Computed values

Sn6SiO8 (space group P63mc) / r2SCAN0 / calculated band gap: 3.61 eV
Ho3Mn2Si3 (space group Cmcm) / DFT-PBE / formation energy: -0.64 eV per atom